compound  symmetry  functional  remark  energy of mixing from RbVN2 and CsVN2 in the I-42d structure [meV/atom]
cubic V$_2$RbCsN$_4$  F$\bar{4}$3m, #216  vdW-DF-cx  doubtful: the cell and its end members may not have kept one structure  3.649